| Formula | Space group | Case | Theory | Remark | E_f [eV/atom] |
|---|---|---|---|---|---|
| YCo2B2 | I4/mmm | - | HSE | doubtful: it includes the strain energy of another functional's geometry | -0.37 |
| TiCo3Ni2 intermetallic | Amm2 | - | r²SCAN | doubtful | -0.03 |
| Co5Ni | Cmmm | - | OFR2 | doubtful: it includes the strain energy of another functional's geometry | 0.01 |
| Ti6Nb3FeIr2 intermetallic | Cmmm | - | PET-OMat-S (machine-learned potential) | - | -0.38 |
| Ag2POF5 | Imm2 | - | AM05 | - | -1.66 |
| Co2NiIr2Al5 | P-1 | P-1 order | GGA-PBEsol | - | -0.74 |
| palmierite-type Ba3Nb2O8 | R-3m | - | DFT-LDA | doubtful: it includes the strain energy of another functional's geometry | -3.15 |
| CrCo2 intermetallic | Cm | - | GGA-PBEsol | - | 0.05 |
| PbB2HfO6 | R-3 | - | GGA-PBEsol | - | -2.62 |
| Pb2ZnS2Se | Cmc21 | - | DFT-LDA | doubtful: it includes the strain energy of another functional's geometry | -0.47 |
| LiAlW2O8 | P-3m1 | - | HSE | - | -2.34 |
| Ti2TaAlIr4Co8 | Fmm2 | - | MACE-MPA-0 (machine-learned potential) | - | -0.38 |
| magnesium mercury tin arsenide (MgHgSn2As4) | I-4 | - | GAM | - | -0.01 |
| Ti3Mo5 intermetallic | Imm2 | - | HSE | - | -0.05 |
| zirconium molybdenum carbide (Zr4Mo2C3) | P3m1 | - | SCAN | doubtful: it includes the strain energy of another functional's geometry | -0.48 |
| La2NiAgGe4 | Amm2 | - | GGA-PBEsol | - | -0.69 |
| Sc2AuIn3 intermetallic | P3m1 | - | PET-MAD-S 1.6 (machine-learned potential) | - | -0.56 |
| Cd2GeSe4 | Ama2 | - | GGA-PBEsol | doubtful: it relaxed to a cell whose proportions differ from the given one's by over 8% | -0.33 |
| AsOFCl2 | P21/c | - | SevenNet-l3i5 (machine-learned potential) | doubtful: it includes the strain energy of another functional's geometry | -0.99 |
| LaSeI | Pnma | - | MACE-MPA-0 (machine-learned potential) | - | -1.84 |
| scandium yttrium aluminum nitride (Sc2YAlN4) | Cm | - | GGA-PBEsol | - | -1.72 |
| MgAg2SiTe4 | I-42m | - | PET-OMAD-S (machine-learned potential) | - | -0.21 |
| LaTiAgN | Cmcm | - | GGA-PBEsol | - | -0.97 |
| sodium silver arsenide (Na3Ag3As2) | R-3m | - | PET-OMat-S (machine-learned potential) | - | -0.28 |
| Cs2Cd2PBi | P4mm | - | GGA-PBEsol | - | -0.31 |
| Y2MoCo2 intermetallic | Immm | - | BEEF-vdW | - | -0.11 |
| cadmium manganese rhenium oxide (Cd2MnReO6) | Fm-3m | - | r²SCAN | doubtful | -1.38 |
| zinc tungsten oxide (Zn2WO4) | C2/c | - | r²SCAN | - | -1.76 |
| ZrGaNi6 intermetallic | P4/mmm | - | GGA-PBEsol | - | -0.38 |
| Sc4AsTe3 | Cmmm | - | GGA-PBEsol | - | -1.26 |
| niobium cobalt silicide (NbCo3Si4) | R3 | - | LAK | doubtful: it includes the strain energy of another functional's geometry | -0.04 |
| MoZn2Cu intermetallic | I4/mmm | - | r²SCAN | - | 0.27 |